DFT results

Crystal & Symmetry & Method & Result \\
\hline
Ga4Y5 & C2/m & r²SCAN & elastic constant C46 -2.0 GPa \\
MoRaN3 & C2/m & r²SCAN & average Bader volume of Ra 29.2 Å3; average Bader volume of Mo 11.6 Å3; average Bader volume of N 15.5 Å3 \\
Ta4FeAs & P4/mcc & r²SCAN & inverse volume compressibility 217 GPa \\
Pt4ScLa2Ge3 & P-4m2 & r²SCAN & ε2^inter(0.5 eV) 56; ε2^inter(0.75 eV) 41; ε2^inter(1 eV) 24; ε2^inter(1.25 eV) 19; ε2^inter(1.5 eV) 14; ε2^inter(2 eV) 12 \\
Pt4HfCa2Ge3 & P-4m2 & r²SCAN & ε2^inter(0.5 eV) 59; ε2^inter(0.75 eV) 36; ε2^inter(1 eV) 23; ε2^inter(1.25 eV) 17; ε2^inter(1.5 eV) 17; ε2^inter(2 eV) 13 \\
Sc10Ga3Ge3 & P-62m & r²SCAN & Ge quadrupolar coupling constant CQ (absolute value) 40.9 MHz; frequency of the uppermost Ge NQR line 6.82 MHz \\
Ba2InO & Cmcm & r2SCAN+rVV10 & 2p orbital population per O atom (occupied states) 5.3; normalized first moment of the occupied O 2p projected density of states about EF -4.03 eV \\
GaMg & P4/mmm & r²SCAN & ε2^inter(0.5 eV) 15; ε2^inter(0.75 eV) 5.9; ε2^inter(1 eV) 28; ε2^inter(1.25 eV) 28; ε2^inter(1.5 eV) 11; ε2^inter(2 eV) 15 \\
AlZnPSe & R3m & r²SCAN & bandgap pressure coefficient αP -24.4 meV/GPa; calculated ∂Eg/∂(ln V) 1.89 eV; calculated dE_g^dir/d ln V -4.75 eV; inverse volume compressibility 77.4 GPa \\
Zr13Pt2 & P-1 & r²SCAN & Drude plasma energy ħΩ_p 2.22 eV; √⟨v_F²⟩ 2.05 ×10⁵ m/s; resistivity–mean free path product (ρλ) 22.2 ×10⁻¹⁶ Ω m²; lowest free-carrier plasma energy 2.04 eV; maximum Drude plasma frequency 2.41 eV; ρ × λ (best axis) 19.0 ×10⁻¹⁶ Ω m² \\
GaRu5Sc6 & Immm & r²SCAN & Drude plasma energy ħΩ_p 4.07 eV; √⟨v_F²⟩ 5.44 ×10⁵ m/s; resistivity–mean free path product (ρλ) 17.1 ×10⁻¹⁶ Ω m²; lowest free-carrier plasma energy 3.71 eV; maximum Drude plasma frequency 4.57 eV; ρ × λ (best axis) 14.0 ×10⁻¹⁶ Ω m² \\
Cu5PS4Cl2 & Amm2 & r²SCAN & ΔHf -0.40 eV per atom \\
Mo2Nb2Ta & Cmcm & r²SCAN & elastic constant C44 103 GPa; elastic constant C55 30.9 GPa; elastic constant C66 52.3 GPa \\
Ti4Li8O11 & P1 & r2SCAN+U & 3d orbital population per Ti atom (occupied states) 2.0; Ti 3d-band center vs. VBM (occupied states) -5.29 eV; 2p orbital population per O atom (occupied states) 5.1; O 2p-band center vs. VBM (occupied states) -4.99 eV \\
C19H14N2O4 & P-1 & r2SCAN+rVV10 & 2p orbital population per N atom (occupied states) 3.8; N 2p-band center vs. VBM (occupied states) -6.09 eV \\
WPb2O5 & C2/m & r²SCAN & Vzz(W) -8.64 ×10²¹ V/m²; η of the EFG at W 0.58 \\
Mn2NiAg2S6 & C2/m & r²SCAN & separation of the two highest valence bands in the VBM spin channel 0.03 eV \\
Al6Co5Li & Cmmm & r²SCAN & Vzz(Li) -0.03 ×10²¹ V/m² \\
Mn6O11F & Cm & HSE & calculated band gap 1.07 eV \\
Ga2CaI8 & C2/m & r2SCAN+rVV10 & average Bader volume of Ca 14.6 Å3; average Bader volume of Ga 15.3 Å3; average Bader volume of I 52.6 Å3 \\
Sn3InMg4Sr2 & P-4m2 & r²SCAN & average Sr Bader charge 1.38 e; average Mg Bader charge 1.43 e; average In Bader charge -1.28 e; average Sn Bader charge -2.40 e \\
Ti12Bi13La3O48 & P1 & r²SCAN & shortest Ti–O distance 1.76 Å; shortest Bi–O distance 2.18 Å; shortest La–O distance 2.43 Å \\
Fe3Si & I4/mmm & r²SCAN & unscreened plasma energy of the conduction electrons 4.08 eV; minimum principal-axis bare plasma energy ħω_p,min 3.39 eV; lowest-energy plasmon 19.53 eV; plasmonic quality factor −ε1/ε2 at 633 nm 0.37; solar absorptance αs (opaque) 36 %; T_lum (film thickness 10 nm) 21 % \\
PuScBa2O6 & Fm-3m & r2SCAN+U & magnetic moment per atom 0.00 μ_B/atom \\
PtPdNi2Ge2 & P4mm & r²SCAN & L* (CIELAB colour) 77; a* -1; colour coordinate b* 5; CIELAB chroma C* 5 \\
In2Zn4Sr3 & C2/m & r²SCAN & elastic constant C44 27.6 GPa; elastic constant C55 17.3 GPa; elastic constant C66 29.0 GPa; elastic constant C15 -8.1 GPa; elastic constant C25 1.5 GPa; elastic constant C35 -10.0 GPa \\
VLiO2 & C2/m & r2SCAN+U & average Li Bader charge 0.90 e; average V Bader charge 1.89 e; average O Bader charge -1.40 e \\
PuK2F7 & C2/c & r²SCAN & plutonium site moment 2.72 Bohr magnetons \\
ScCu3S3 & R-3 & r2SCAN shifted to the HSE06 gap & n∞ 3.00; optical dielectric constant 9.02; n(589 nm) 3.55; zero-frequency electronic birefringence Δn(0) 0.186; birefringence at 589 nm 0.414; photon energy at which the direct absorption coefficient reaches 1 μm⁻¹ 2.29 eV \\
PtSnN4H12Cl6 & Cmce & r2SCAN+rVV10 & Vzz(Sn) -3.14 ×10²¹ V/m²; η of the EFG at Sn 0.09; Vzz(N) -2.69 ×10²¹ V/m²; η of the EFG at N 0.09; N quadrupolar coupling constant CQ (absolute value) 1.33 MHz; frequency of the uppermost N NQR line 1.02 MHz \\
AlZn3Nb2 & R-3m & r²SCAN & Drude plasma energy ħΩ_p 3.38 eV; √⟨v_F²⟩ 3.54 ×10⁵ m/s; resistivity–mean free path product (ρλ) 16.6 ×10⁻¹⁶ Ω m²; lowest free-carrier plasma energy 3.36 eV; maximum Drude plasma frequency 3.40 eV; ρ × λ (best axis) 16.1 ×10⁻¹⁶ Ω m² \\
PtScSi2 & Cmcm & r²SCAN & Drude plasma energy ħΩ_p 4.26 eV; √⟨v_F²⟩ 5.67 ×10⁵ m/s; resistivity–mean free path product (ρλ) 16.6 ×10⁻¹⁶ Ω m²; lowest free-carrier plasma energy 2.80 eV; maximum Drude plasma frequency 5.10 eV; ρ × λ (best axis) 11.5 ×10⁻¹⁶ Ω m² \\